{"compound": "hydroxylated monoclinic HfO2(-111), with 2.3 terminal OH and 2.3 bridging OH per nm²", "system": "reaction O-H* + HfCl4 → O-HfCl3* + HCl at a full inhibitor layer of (dimethylamino)trimethylsilane (bound by SiMe3(NMe2) + H* → SiC3H9* + C2H7N; 3.1 per nm²), 1.31 nm² cell, gas at 10 Pa", "method": "transition-state theory on rev-vdW-DF2//r2SCAN+rVV10", "remark": "not checked against measurements; a higher saddle may lie on the way; an unconfirmed saddle; other bonds change too; with estimated vibrations", "base-10 logarithm of the per-site net rate in s⁻¹ at 150 °C, assuming no competing reactions": -35.4, "base-10 logarithm of the per-site net rate in s⁻¹ at 250 °C, assuming no competing reactions": -28.9, "base-10 logarithm of the per-site net rate in s⁻¹ at 350 °C, assuming no competing reactions": -24.5}
{"compound": "bare TiN(100) surface", "system": "reaction [C3H7Cl2Si]* + MoCl5 → Cl* + [C3H7Cl2Si]MoCl4* at a full inhibitor layer of trichloro(propyl)silane (bound by Si(nPr)Cl3 → SiC3H7Cl2* + Cl*; 1.7 per nm²), 1.78 nm² supercell", "method": "r2SCAN+rVV10", "remark": "not checked against measurements; in the adsorbed product the ligand only bridges to the surface", "energy change of reaction from isolated reactants to adsorbed products [eV]": -2.97}